DFT results

* Mg deposited on AlGaAs2(110): r2SCAN interfacial energy γ -0.15 J/m2